DFT results

compound & space group & case & method & result \\
\hline
Pd2GaTe & Pmmn & - & r²SCAN+rVV10 & magnetic moment 0.0 Bohr magnetons per atom \\
Ba1 O6 Ru2 & P$\bar{3}$1m & - & r2SCAN & heat of formation -1.7 eV atom⁻¹ \\
Bi1 Sc2 Se1 & P6$_3$/mmc & - & r²SCAN+rVV10 & lowest optical phonon frequency at Γ 61 cm-1; ω$_{max}$(Γ) without LO-TO splitting 245 cm-1 \\
Mo1 Nb6 Ru1 & R$\bar{3}$m & spin-orbit: if heavy & r2SCAN & electrical resistivity of a square nanowire 8 nm wide at 300 K (r2SCAN, with any SOC correction) 17.6 μΩ-cm \\
Pd5 Te1 & C2/m & - & G₀W₀@r²SCAN & τ$_e$ at 2 eV (G₀W₀) 7.8 fs; single-shot GW inelastic MFP of excited electrons at 2 eV 4.5 nm; single-shot GW inelastic MFP of excited electrons at 5 eV 1.4 nm; G0W0 quasiparticle lifetime of holes 2 eV below the Fermi level 3.1 fs; G0W0 hole inelastic mean free path at 2 eV 0.5 nm \\
Li2HgSiTe4 & I-42m & - & full matrix elements in PBEsol, on HSE06's bands & mobility of electrons from a full-matrix-element calculation 460 cm²/Vs \\
Ba6 In2 O1 & R$\bar{3}$ & - & r2SCAN & heat of formation -0.9 eV atom⁻¹ \\
Ca1 Mg2 Sb2 & P$\bar{3}$m1 & - & full matrix elements in PBEsol, on HSE06's bands & mobility of electrons from a full-matrix-element calculation 140 cm²/Vs; mobility of holes computed using the full matrix elements 210 cm²/Vs \\